First-principles data

copper tin telluride Cu2SnTe3 (Imm2, orthorhombic), (101) slab
functional: BEEF-vdW, on RPBE's structures
ΔE_ads of H* (DFT, BEEF-vdW): 0.19 eV

magnesium nickel silicide MgNiSi2 (P21/m, monoclinic), (11-2) slab
functional: BEEF-vdW, on RPBE's structures
ΔE_ads of H* (DFT, BEEF-vdW): -0.38 eV

L21 Co2FeAl, (110) slab, slab: large
functional: BEEF-vdW, on RPBE's structures
ΔE_ads of H* (DFT, BEEF-vdW): -0.59 eV
ΔE_ads of S* (DFT, BEEF-vdW): -2.44 eV
E_ads(H) − E_ads(S) (BEEF-vdW): 1.85 eV

hafnium niobium carbide HfNbC2 (R-3m, rhombohedral), (10-14) slab
functional: BEEF-vdW, on RPBE's structures
ΔE_ads of H* (DFT, BEEF-vdW): 0.02 eV
ΔE_ads of N* (DFT, BEEF-vdW): 0.13 eV
E_ads(H) − E_ads(N) (BEEF-vdW): -0.11 eV

HfTiGe4 (Amm2), (102) surface
functional: BEEF-vdW, on RPBE's structures
ΔE_ads of H* (DFT, BEEF-vdW): -0.03 eV

Ta-Ga compound Ta6Ga5 (P63/mmc, hexagonal), (10-11) slab
functional: BEEF-vdW, on RPBE's structures
ΔE_ads of H* (DFT, BEEF-vdW): -0.91 eV

hafnium zirconium antimonide Hf2ZrSb (Cmcm, orthorhombic), (010) slab
functional: BEEF-vdW, on RPBE's structures
ΔE_ads of H* (DFT, BEEF-vdW): -0.06 eV
ΔE_OH* (BEEF-vdW): -1.54 eV
BEEF-vdW adsorption energy of H relative to that of OH: 1.49 eV

spinel Co3S4, (100) slab
functional: BEEF-vdW, on RPBE's structures
ΔE_ads of H* (DFT, BEEF-vdW): 0.14 eV
ΔE_ads of S* (DFT, BEEF-vdW): 0.29 eV
E_ads(H) − E_ads(S) (BEEF-vdW): -0.15 eV

L12 VPt3, (111) slab
functional: BEEF-vdW, on RPBE's structures
ΔE_ads of H* (DFT, BEEF-vdW): -0.25 eV
ΔE_ads of O* (DFT, BEEF-vdW): -0.80 eV
E_ads(H) − E_ads(O) (BEEF-vdW): 0.55 eV

RePt8 (I4/mmm), (301) surface
functional: BEEF-vdW, on RPBE's structures
ΔE_ads of H* (DFT, BEEF-vdW): -0.35 eV
ΔE_ads of S* (DFT, BEEF-vdW): -2.16 eV
E_ads(H) − E_ads(S) (BEEF-vdW): 1.81 eV

Ta2GaC MAX phase (P63/mmc, hexagonal), (10-11) slab, slab: large
functional: BEEF-vdW, on RPBE's structures
ΔE_ads of H* (DFT, BEEF-vdW): -1.40 eV

Zr5InBi3 (P63/mcm), (10-10) surface
functional: BEEF-vdW, on RPBE's structures
ΔE_ads of H* (DFT, BEEF-vdW): -1.02 eV

Cu3AsTe4 (P-43m, cubic), (111) slab
functional: BEEF-vdW, on RPBE's structures
ΔE_ads of H* (DFT, BEEF-vdW): 0.19 eV
ΔE_CO* (BEEF-vdW): -0.59 eV
BEEF-vdW adsorption energy of H relative to that of CO: 0.78 eV

Cu-Sn compound Cu5Sn7 (I4mm, tetragonal), (101) slab
functional: BEEF-vdW, on RPBE's structures
ΔE_ads of H* (DFT, BEEF-vdW): 0.23 eV

Cu3SbS4 (P-43m, cubic), (110) slab, slab: large
functional: BEEF-vdW, on RPBE's structures
ΔE_ads of H* (DFT, BEEF-vdW): -0.50 eV

ZrGe (Pnma), (210) surface
functional: BEEF-vdW, on RPBE's structures
ΔE_ads of H* (DFT, BEEF-vdW): -0.01 eV